## In5Sb3Se3 (space group Pmm2, no. 25)
PET-OMat-S (machine-learned potential) results
volume: 35.9 Å³ per atom

## Ti3PtCo2 (space group P4/mmm, no. 123)
DFT (PBEsol) results
bulk modulus: 196 GPa